Simulation summary

formula; symmetry; system; functional; result
Sc3Te4(110) surface; C2/m; 11.6 Å film; GGA-PBEsol; specific surface energy 0.7 J m⁻²
ordered Zr0.5Ti0.5Au3; C2/m; -; r2SCAN meta-GGA; "lattice parameter a 8.729 Å; b-axis length 4.325 Å; lattice constant c 8.604 Å"
BaNbNiAs2; I-4m2; Sb_As, 1 in 10; HSE06 hybrid DFT; substitution energy 0.9 eV
Mg4IrPtSi2(11-20) surface; P-6m2; 10.5 Å film; PET-OMat-S (machine-learned potential); specific surface energy 1.2 J m⁻²